Computed values

Sr4Zr4O11 (P1), neutral Zr vacancy (site 3 of 4), 38-atom cell, from the pure elements by r2SCAN -> defect formation enthalpy ΔH_f 1.71 eV
Sr₄FeSbO₈ (Cmmm, no. 65), neutral vacancy on the Sr sublattice (site 2 of 2), supercell size: 28 atoms, reference: pure elements by PBEsol (remark: not the ground state) -> defect formation enthalpy ΔH_f 5.38 eV
TaSSe, neutral S vacancy in a sheet, 36-atom cell, from the pure elements by r2SCAN (remark: doubtful) -> defect formation enthalpy ΔH_f 1.99 eV
WMo3Se6Te2 (P-6m2), neutral W-on-Mo antisite (site 1 of 2), 36-atom cell, from the pure elements by vdW-DF2 (remark: doubtful: it includes the strain energy of another functional's geometry) -> defect formation enthalpy ΔH_f 0.48 eV
Hf₃ZrS₆Se₂ (P3m1, no. 156), neutral vacancy on the Hf sublattice (site 2 of 3), supercell size: 48 atoms, reference: pure elements by HSE06+D3(BJ) (remark: doubtful: it includes the strain energy of another functional's geometry) -> defect formation enthalpy ΔH_f 8.01 eV
GdNi₂O₄ (I4₁/a, no. 88), neutral Ni-on-Gd antisite, supercell size: 28 atoms, reference: pure elements by r2SCAN (remark: doubtful: it includes the strain energy of another functional's geometry) -> defect formation enthalpy ΔH_f 8.45 eV
Y₄GaN₃ (P6₃/mmc, no. 194), neutral vacancy on the Y sublattice (6-fold site), supercell size: 48 atoms, reference: pure elements by PBEsol -> defect formation enthalpy ΔH_f 5.15 eV
Cd₄Zn₂S₃Te₃ (P1, no. 1), neutral vacancy on the Cd sublattice (site 2 of 4), supercell size: 24 atoms, reference: pure elements by HSE06 (remark: doubtful: it includes the strain energy of another functional's geometry) -> defect formation enthalpy ΔH_f 3.17 eV
In₇Te (Fm3̄m, no. 225), neutral interstitial N, supercell size: 32 atoms, chemical potential limit: Te-rich by optPBE-vdW (remark: doubtful: it includes the strain energy of another functional's geometry) -> defect formation enthalpy ΔH_f 1.92 eV
Fe₅GaP (P4/mmm, no. 123), neutral Ga-on-P antisite, supercell size: 28 atoms, reference: pure elements by r2SCAN -> defect formation enthalpy ΔH_f 1.48 eV
Sc₆IrAg₅ (C2/m, no. 12), neutral Ir-on-Ag antisite (site 2 of 3), supercell size: 36 atoms, reference: pure elements by r2SCAN -> defect formation enthalpy ΔH_f -1.76 eV
Pd₃SbO₈ (R3̄m, no. 166), neutral Sb-on-Pd antisite, supercell size: 24 atoms, reference: pure elements by MACE-MPA-0 (machine-learned potential) -> defect formation enthalpy ΔH_f -2.59 eV